HSE06 gives cadmium on a lattice site in diamond-cubic germanium (at the measured lattice, charge 0, spin 1, about C3v symmetry, nucleus: Ge with 3 Ge at 2.43 Å and 1 Cd at 2.51 Å, 4.17 Å from the atom with the most spin) (remark: probably depends on the cell's size; sensitive to the k-mesh; rough, as it's sensitive to the k-mesh; the isotropic part lacks core polarization) an isotropic component of the germanium-73 hyperfine tensor of 4.19 MHz and a ⁷³Ge axial hyperfine parameter b (defined by A∥ = a + 2b) of 0.18 MHz.